We ran DFT-PBEsol on Pd 2-mer on Si(111) with a complete CH3 termination of one CH3 on every top Si atom (minimum-energy configuration found, non-reacted with the surface) (remark: the same calculation in r2SCAN+rVV10 missed its lab check; may include a change of the surface itself; an atom lies within the surface; the lowest form lies wholly beneath the top layer; a much lower form may have been missed; rests on an intact structure that is metastable against reacting with the surface; a lower structure may have been missed; the heaped form may be barely stable, or a saddle; the flat form isn't level) and found that its energy gain per atom on clustering of isolated adatoms (positive if clustering is favourable) is 0.04 eV and its energy to remove one atom from the cluster as an isolated adatom is 0.08 eV.

We ran r2SCAN+rVV10 on a 4-atom Bi cluster on Rh(111) (lowest form found, unreacted with the surface) (remark: this method missed its lab check; a larger cell may hold a lower, longer shape; the program warned about an electronic state; the slab's magnetism may be an artefact) and found that its energy gain per atom on clustering of isolated adatoms (positive if clustering is favourable) is -0.01 eV, its average energy per atom needed to remove all atoms of the cluster from the surface to vacuum as free atoms is 4.32 eV and its reaction energy for dissociation into adsorbed fragments of 2 and 2 atoms is -0.10 eV.

When gold cluster (n = 4) on a monolayer MoTe2 support (minimum-energy configuration found, non-reacted with the surface) is calculated with r2SCAN+rVV10 (remark: this method missed its lab check), the energy gain per atom on clustering of isolated adatoms (positive if clustering is favourable) is 1.01 eV, the energy to remove one atom from the cluster as an isolated adatom is 1.66 eV, the formation energy per metal atom (reference: bulk metal) is 1.42 eV, the average energy per atom needed to remove all atoms of the cluster from the surface to vacuum as free atoms is 2.40 eV and the reaction energy for dissociation into adsorbed fragments of 2 and 2 atoms is 1.40 eV.

When a 6-atom Mg cluster on bare tetragonal W2N(001), of the β-Mo2N type (lowest form found, unreacted with the surface) is calculated with r2SCAN+rVV10 (remark: this method missed its lab check; a larger cell may hold a lower, longer shape; the program warned about an electronic state; the slab's magnetism may be an artefact; the surface is metastable, as it has a lower form), the energy gain per atom on clustering of isolated adatoms (positive if clustering is favourable) is 0.31 eV, the energy to remove one atom from the cluster as an isolated adatom is 0.31 eV, the formation energy per metal atom (reference: bulk metal) is -0.70 eV, the average energy per atom needed to remove all atoms of the cluster from the surface to vacuum as free atoms is 2.52 eV, the reaction energy for dissociation into adsorbed fragments of 4 and 2 atoms is 0.30 eV and the reaction energy for dissociation into adsorbed fragments of 3 and 3 atoms is 0.60 eV.

When tungsten cluster (n = 4) on a monolayer WS2 support (minimum-energy configuration found, non-reacted with the surface) is calculated with rev-vdW-DF2 (remark: the same calculation in r2SCAN+rVV10 missed its lab check; the intact adatom is only metastable; rests on an intact structure that is metastable against reacting with the surface), the energy gain per atom on clustering of isolated adatoms (positive if clustering is favourable) is 3.47 eV and the energy to remove one atom from the cluster as an isolated adatom is 5.53 eV.

When Ir_2/hydroxylated α-Al2O3(0001) with 15.3 μ-OH per nm² (minimum-energy configuration found, non-reacted with the surface) is calculated with HSE06+D3(BJ)//r2SCAN+rVV10 (remark: the same calculation in r2SCAN+rVV10 missed its lab check; the intact adatom is only metastable), the energy gain per atom on clustering of isolated adatoms (positive if clustering is favourable) is 1.39 eV and the energy to remove one atom from the cluster as an isolated adatom is 2.78 eV.

When W_2 on Mo(110)-(2×1)-O (0.5 ML, threefold hollow sites) (lowest-energy isomer located, incl. any surface reaction) is calculated with r2SCAN+rVV10 (remark: this method missed its lab check; it reacts with the surface, and a lower structure may well be missing), the energy gain per atom on clustering of isolated adatoms (positive if clustering is favourable) is 1.12 eV, the formation energy per metal atom (reference: bulk metal) is 1.43 eV and the average energy per atom needed to remove all atoms of the cluster from the surface to vacuum as free atoms is 6.93 eV.

We ran r2SCAN+rVV10 on supported Mn_6 cluster on bare β-phase Mo2N(001) (minimum-energy configuration found, non-reacted with the surface) (remark: this method missed its lab check; rests on an intact structure that is metastable against reacting with the surface; the slab's magnetism may be an artefact) and found that its energy gain per atom on clustering of isolated adatoms (positive if clustering is favourable) is 0.48 eV, its energy to remove one atom from the cluster as an isolated adatom is 0.66 eV, its average energy per atom needed to remove all atoms of the cluster from the surface to vacuum as free atoms is 3.33 eV, its reaction energy for dissociation into adsorbed fragments of 4 and 2 atoms is 0.88 eV and its reaction energy for dissociation into adsorbed fragments of 3 and 3 atoms is 1.20 eV.